Simulation summary

[DFT-r2SCAN] InRh2Te3 [P-3m1, #164]: interband ε2 (0.5 eV) = 60, interband ε2 (0.75 eV) = 47, interband ε2 (1 eV) = 32, interband ε2 (1.25 eV) = 21, interband ε2 (1.5 eV) = 21, interband ε2 (2 eV) = 18
[DFT-r2SCAN] Ca3Au2Sn3 [Cmcm, #63]: interband ε2 (3 eV) = 12, interband ε2 (5 eV) = 5.3
[DFT-r2SCAN] ordered Sr0.5Ca0.5GaSn [P6_3/mmc, #194]: interband ε2 (3 eV) = 17, interband ε2 (5 eV) = 5.9
[DFT-r2SCAN] Ba3Mg4Sn4 [Immm]: interband ε2 (0.5 eV) = 3.4, interband ε2 (0.75 eV) = 6.1, interband ε2 (1 eV) = 7.8, interband ε2 (1.25 eV) = 13, interband ε2 (1.5 eV) = 17, interband ε2 (2 eV) = 26